Calculated properties

According to a photodiode's simulation (drift-diffusion, with HSE06's gap and carriers and r²SCAN's spectrum), In₇Sb₃Te₆ (C2, #5) (wavelength: 850, thickness: 800, diameter: 10, bias: 2.8, gap: HSE06, bands: hse06) has a photodiode quantum efficiency (QE) at 850 nm of 94 % and a photocurrent density at saturation of 20538.7 A/cm². At the a photodiode's simulation (drift-diffusion, with HSE06's gap and carriers and r²SCAN's spectrum) level, BiIn₇Sb₂Te₆ (C2, #5) (wavelength: 850, thickness: 800, diameter: 10, bias: 2.8, gap: HSE06, bands: hse06) shows a photodiode quantum efficiency (QE) at 850 nm of 99 % and a photocurrent density at saturation of 18037.8 A/cm². According to a photodiode's simulation (drift-diffusion, with HSE06's gap and carriers and r²SCAN's spectrum), InGe3As3Se (F222) (wavelength: 850, thickness: 800, diameter: 10, bias: 2.8, gap: HSE06, bands: hse06) has a photodiode quantum efficiency (QE) at 850 nm of 89 % and a photocurrent density at saturation of 18758.4 A/cm². According to a photodiode's simulation (drift-diffusion, with HSE06's gap and carriers and r²SCAN+rVV10's spectrum), titanium nitride fluoride (P4/nmm, #129) (wavelength: 850, thickness: 1500, diameter: 30, bias: 3, gap: HSE06, bands: hse06) has a photodiode quantum efficiency (QE) at 850 nm of 0.00 %.